Computed values

Within r2SCAN meta-GGA, a SbScSr(100) slab (P4/nmm, No. 129) (t_film = 9.0 Å) is found to have a DOS near E_F (about ±0.2 eV) of 0.918 states/eV per atom.
Ge4Se3Te (Pm-3m, No. 221) was studied in r²SCAN+rVV10 (remark: doubtful: the cell and its end members may not have kept one structure), where its alloy formation enthalpy from the Fm-3m parent compounds GeTe and GeSe equals 27.75 meV per atom.
CHf2N3Ta2 (P-3m1, No. 164) was studied in r²SCAN+D3(BJ), where its formation energy per atom equals -1.46 eV atom⁻¹.
Within MS-PBEl, an Ag2CdSiTe4(100) slab (I-42m, No. 121) (t_film = 9.4 Å) is found to have a CBM depth below vacuum of 4.53 eV.
Zirconium-site titanium in Ba2O6ScZr (Fm-3m, No. 225) (1 out of 4) was studied in r2SCAN meta-GGA, where its degree of spin polarisation around E_F equals -54.92 %.
a ThCr2Si2-type As2BaRu2(101) slab (t_film = 11.8 Å) was studied in r2SCAN meta-GGA, where its work function Φ equals 4.19 eV.
Within r2SCAN meta-GGA, an Al8Ga2V(001) slab (P-1, No. 2) (t_film = 6.9 Å) is found to have a work function Φ of 4.53 eV.
The (110) surface of VPt4 (I4/m) (13.0 Å film) was studied in BEEF-vdW, where its work function Φ equals 5.25 eV.
A neutral phosphorus interstitial defect in NiSiZr (Pnma, No. 62) (24-atom supercell, referenced to the pure elements) was studied in r2SCAN meta-GGA, where its defect formation energy equals 1.39 eV.
Silicon-site magnesium (6-fold site) in spinel trisilicon tetranitride (Mg doping level: 4.17%) was studied in r2SCAN meta-GGA, where its unit-cell edge length a equals 7.761 Å, its ⟨d_NN⟩ (dopant site, 6-fold coordination) equals 2.042 Å and its relative change in volume per atom equals 1.204 %.
Al11LaPd (P-1, No. 2) was studied in r²SCAN+rVV10, where its DOS near E_F (about ±0.4 eV) equals 0.404 states/eV per atom.
Within DFT (PBEsol), MgRhY (Pnma, No. 62) (remark: without LO-TO splitting) is found to have a highest Γ-point phonon frequency of 287 cm^-1.